Formula	Space group	System	Theory	Theoretical E_g^dir [eV]
Na2PtC2	P-3m1	(11-20) surface, 9.1 Å film	SCAN	0.266